With harmonic transition-state theory on optB88-vdW//rev-vdW-DF2, we obtain for SiH2OC(CF3)(CHC(CF3)(O))* → hfac* + SiH2* on Ru(0001) (hfac: hexafluoroacetylacetonate) (remark: the same calculation in rev-vdW-DF2 missed its lab check on barriers) a log10 kf(200 °C) in s⁻¹ of 9.3, a log10 kf(300 °C) in s⁻¹ of 10.0, a log10 kf(400 °C) in s⁻¹ of 10.5 and a log10 of the site-normalized backward rate constant in s⁻¹ at unit coverages, 300 °C of 9.3.
With harmonic transition-state theory on rev-vdW-DF2, we obtain for the reaction of adsorbed H2 with adsorbed Br to give adsorbed HBr and adsorbed H on the Al-terminated (110) surface of Al3Ti (remark: this method missed its lab check on barriers; DFT didn't follow the whole path) a lg(kf/s⁻¹) at 200 °C, site-normalised, unit coverages of -3.4, a lg(kf/s⁻¹) at 300 °C, site-normalised, unit coverages of -1.2, a lg(kf/s⁻¹) at 400 °C, site-normalised, unit coverages of 0.4 and a log10 of the site-normalized backward rate constant in s⁻¹ at unit coverages, 300 °C of 11.5.
Calculations on the reaction CH3Cl* → CH3* + Cl* on Si-terminated ZrSi2(021) (axes c < a < b) with harmonic transition-state theory on rev-vdW-DF2 (remark: this method missed its lab check on barriers) yield a log10 kf(200 °C) in s⁻¹ of 9.4, a log10 kf(300 °C) in s⁻¹ of 10.2, a log10 kf(400 °C) in s⁻¹ of 10.8, a log10 of the site-normalized backward rate constant in s⁻¹ at unit coverages, 300 °C of -10.5 and a log10 of the reactive sticking coefficient at 300 °C of -1.5.
With harmonic transition-state theory on rev-vdW-DF2, we obtain for the reaction Ti(NH3)I2* → Ti(NH3)I* + I* on N/Ti-terminated TiN(100) (remark: this method missed its lab check on barriers) a log10 kf(200 °C) in s⁻¹ of 4.2, a log10 kf(300 °C) in s⁻¹ of 5.8 and a log10 kf(400 °C) in s⁻¹ of 7.0.